First-principles data

According to HSE06 ΔSCF on r2SCAN+rVV10 geometries, a surface O atom (bonded to 3 Zr, and to Ta of the adsorbate; 0.9 Å below the adsorbate-free surface's top heavy atom) beside the adsorbed product of the step O-H* + Ta(NtBu)(NEt2)3 → O-Ta(NtBu)(NEt2)2* + HNEt2 on hydroxylated monoclinic ZrO2(-111), with 4.5 bridging OH per nm² (coverage 0.75 per nm²) (remark: its lab check passed, but had no case like this; the product may have lower forms) has a BE(O 1s) relative to E_vac of the surface prior to adsorption (single-line experimental calibration) of 534.65 eV and a ΔEB(O 1s) relative to the substrate line of 0.02 eV.

According to PBEsol ΔSCF on r2SCAN geometries, an O atom (bonded to 2 Hf at 2.10 to 2.11 Å and 2 Mo at 2.12 to 2.18 Å; 2.6 Å from the defect's centre; 1.7 Å into the monoclinic HfO2(010) from the electrode's outer plane) at interstitial O (1.5 Å outside the electrode's outer plane) in a stack of monoclinic HfO2(010) between Mo(110) electrodes with 5.6 more O per nm² (remark: atoms' shifts narrowly missed their lab check; one small model of the interface; the oxide's binding energies are probably too high) has a Fermi-level-referenced O 1s binding energy (calibrated with one measured line) of 530.84 eV.

At the PBEsol ΔSCF on r2SCAN+rVV10 geometries level, an O atom (bonded to 2 Si of the surface) of reacted N2O (split into N2 (with no bond to the surface) and O (on Si)) on chlorine-passivated Si0.5Ge0.5(100)-2×1 surface (one Cl on each dimer atom) (surface coverage 0.82 nm⁻²) (remark: one random arrangement of the alloy; other products may be lower) shows a BE(O 1s) relative to E_vac of the surface prior to adsorption (single-line experimental calibration) of 537.12 eV.

At the HSE06 ΔSCF on r2SCAN+rVV10 geometries level, a surface O atom (bonded to 3 Hf, and to Ti of the adsorbate; 1.3 Å below the adsorbate-free surface's top heavy atom) beside the adsorbed product of the step O-Ti(OiPr)3* + H2O → O-Ti(OH)(OiPr)2* + iPrOH (earlier: Ti(OiPr)4 binds at O-H and loses OiPr as iPrOH) on surface-hydroxylated m-HfO2(-111) (2.3 OH_t and 2.3 OH_br per nm²) (surface coverage 0.76 nm⁻²) (remark: its lab check passed, but had no case like this; the product may have lower forms) shows a BE(O 1s) relative to E_vac of the surface prior to adsorption (single-line experimental calibration) of 535.17 eV and a ΔEB(O 1s) relative to the substrate line of -0.03 eV.

At the HSE06 ΔSCF on r2SCAN+rVV10 geometries level, a surface O atom (bonded to 2 H and La; donating an H bond to O; 0.1 Å above the adsorbate-free surface's top heavy atom) beside intact adsorbed acetylacetone (enol) on hydroxylated hexagonal La2O3(0001) surface at a coverage of 10.0 OH nm⁻² (surface coverage 0.83 nm⁻²) (remark: its lab check passed, but had no case like this; one of several forms of this termination; the surface is metastable, as it has a lower form; at best metastable, as a reacted form is lower; a bond of the surface opens; a little less sure, as it converged slowly) shows a BE(O 1s) relative to E_vac of the surface prior to adsorption (single-line experimental calibration) of 536.95 eV.

At the PBEsol ΔSCF on r2SCAN+rVV10 geometries level, an O atom (in a molecule with no bond to the surface; bonded to 3 H; donating 3 H bonds to O) of intact adsorbed H2O on AlN(0001), with OH on three in four of the top Al atoms and H2O on the rest (coverage 1.00 per nm²) (remark: its lab check passed, but had no case like this; the slab has an unscreened polarization field; the surface is metastable, as it has a lower form; the slab's own field lowers the top's lines by roughly 0.55 eV against the substrate's) shows a BE(O 1s) relative to E_vac of the surface prior to adsorption (single-line experimental calibration) of 538.02 eV.

At the PBEsol ΔSCF on r2SCAN+rVV10 geometries level, a surface O atom (bonded to 2 Si, and to Hf of the adsorbate; 0.5 Å below the adsorbate-free surface's top heavy atom) beside intact adsorbed Hf(NEt2)4 on amorphous SiO2 with 4.1 F per nm² (coverage 0.69 per nm²) (remark: its lab check passed, but had no case like this; one small patch, and a learned potential made the glass; the surface is metastable, as it has a lower form) shows a BE(O 1s) relative to E_vac of the surface prior to adsorption (single-line experimental calibration) of 537.97 eV and a ΔEB(O 1s) relative to the substrate line of -0.80 eV.

At the HSE06 ΔSCF on r2SCAN+rVV10 geometries level, a surface O atom (bonded to O and 3 Ti; 2.0 Å below the adsorbate-free surface's top heavy atom) beside reacted XeF2 (split into Xe (with no bond to the surface) and 2 × F (on Ti)) on hydroxylated anatase TiO2(001) surface (4.7 terminal OH/nm²) (surface coverage 0.78 nm⁻²) (remark: its lab check passed, but had no case like this; the real surface's full reconstruction is left out; other products may be lower) shows a BE(O 1s) relative to E_vac of the surface prior to adsorption (single-line experimental calibration) of 538.35 eV and a ΔEB(O 1s) relative to the substrate line of 2.59 eV.

At the LAK ΔSCF on r2SCAN geometries level, an O atom (bonded to 3 Al at 1.73 to 1.90 Å; bonded to the added Al; 2.8 Å into the amorphous Al2O3 from the electrode's outer plane) at Al on Mo's site (1.0 Å outside the electrode's outer plane) in a stack of amorphous Al2O3 between Mo(110) electrodes with 6.2 more O per nm² (remark: atoms' shifts narrowly missed their lab check; one small model of the interface; the stack has a lower, rebuilt form; the oxide's binding energies are probably too high) shows a Fermi-level-referenced O 1s binding energy (calibrated with one measured line) of 531.54 eV.

At the HSE06 ΔSCF on r2SCAN+rVV10 geometries level, an O atom (in C2H5O; bonded to C, and to 2 In of the surface) of the adsorbed product of the step OH* + EtOH → OEt* + H2O on In2O3(111) (bixbyite, hydroxylated, bridging OH: 3.4 nm⁻²) (surface coverage 0.56 nm⁻²) (remark: the product may have lower forms) shows a BE(O 1s) relative to E_vac of the surface prior to adsorption (single-line experimental calibration) of 534.94 eV and a ΔEB(O 1s) relative to the substrate line of 1.11 eV.

At the PBEsol ΔSCF on r2SCAN+rVV10 geometries level, a surface O atom (bonded to Si, and to Hf of the adsorbate; accepting an H bond from N; 0.3 Å below the adsorbate-free surface's top heavy atom) beside intact adsorbed HfI4 on a-Si2N2O with 1.7 NH2/nm², 3.4 OH/nm² and 3.4 NH/nm² (surface coverage 0.85 nm⁻²) (remark: its lab check passed, but had no case like this; one small patch, and a learned potential made the glass; the surface is metastable, as it has a lower form; a bond of the surface opens) shows a BE(O 1s) relative to E_vac of the surface prior to adsorption (single-line experimental calibration) of 535.41 eV and a ΔEB(O 1s) relative to the substrate line of -0.94 eV.

At the LAK ΔSCF on r2SCAN geometries level, an O atom (bonded to 1 W at 1.99 Å and 2 Hf at 2.09 to 2.14 Å; 2.2 Å from the defect's centre; 2.1 Å into the monoclinic HfO2(010) from the electrode's outer plane) at an O vacancy (1.8 Å into the monoclinic HfO2(010) from the electrode's outer plane) in a stack of W(110)/m-HfO2(010)/W(110) stack with 5.6 extra O atoms per nm² (remark: atoms' shifts narrowly missed their lab check; one small model of the interface; the oxide's binding energies are probably too high) shows a Fermi-level-referenced O 1s binding energy (calibrated with one measured line) of 530.25 eV.

According to PBEsol ΔSCF on r2SCAN+rVV10 geometries, a surface O atom (bonded to Zn, and to W of the adsorbate; 0.2 Å above the adsorbate-free surface's top heavy atom) beside reacted WF6 (split into F5W (on O and Zn) and F (on Zn)) on fluorinated hexagonal (wurtzite) ZnO(10-10) with a surface F density of 11.9 nm⁻² (surface coverage 0.75 nm⁻²) (remark: its lab check passed, but had no case like this; the surface is metastable, as it has a lower form; other products may be lower; less sure, as electrons probably drifted into a level that the hole pulls down) has a BE(O 1s) relative to E_vac of the surface prior to adsorption (single-line experimental calibration) of 538.55 eV and a ΔEB(O 1s) relative to the substrate line of 1.35 eV.

According to r2SCAN ΔSCF on r2SCAN+rVV10 geometries, an O atom (in C3CoO3; bonded to C, and to Ti of the surface; O-C 1.23 Å, O-surface Ti 2.11 Å) of reacted Co(CO)3(NO) (split into C3CoO3 (on Si and Ti), N (on Si and Ti) and O (on Si and Ti)) on bare (001) surface of C54-TiSi2 (surface coverage 0.64 nm⁻²) (remark: its lab check passed, but had no case like this; the thin slab distorts; the surface is metastable, as it has a lower form; other products may be lower) has an O 1s BE (vs. EF, one-point calibration to experiment) of 531.94 eV.

At the r2SCAN ΔSCF on r2SCAN+rVV10 geometries level, a surface O atom (bonded to H and Ta, and to Al of the adsorbate; 2.3 Å below the adsorbate-free surface's top heavy atom) beside the adsorbed product of the step O-H* + O-AlMe2* → (O)2AlMe* + CH4 (earlier: AlMe3 monomer binds at O-H and loses Me as CH4) on amorphous Ta2O5 with 4.7 OH per nm² (coverage 0.79 per nm²) (remark: its lab check passed, but had no case like this; one small patch, and a learned potential made the glass; the surface is metastable, as it has a lower form; the product may have lower forms) shows a BE(O 1s) relative to E_vac of the surface prior to adsorption (single-line experimental calibration) of 537.15 eV, a ΔEB(O 1s) relative to the substrate line of 1.92 eV, an O 1s initial-state shift vs. the substrate line of 0.47 eV and an O 1s final-state shift vs. the substrate line of 1.45 eV.

According to HSE06 ΔSCF on r2SCAN+rVV10 geometries, an O atom (bonded to H and C, and to Ga of the surface; donating an H bond to O) of intact adsorbed iPrOH on clean β-Ga2O3(010) slab (surface coverage 0.73 nm⁻²) (remark: its lab check passed, but had no case like this; the surface is metastable, as it has a lower form) has a BE(O 1s) relative to E_vac of the surface prior to adsorption (single-line experimental calibration) of 538.63 eV and a ΔEB(O 1s) relative to the substrate line of 2.34 eV.